We ran HSE06 on an O vacancy with added H near the interface of SiO2 on the polar faces of GaN (1.4 Å into the amorphous SiO2 from interface 2, the N face, (000-1), of GaN against SiO2) (remark: one site in one model; a metastable level; its depth differs with its charge; this method missed its lab check) and found that its Et − Ev (0/-1), GaN is 2.99 eV.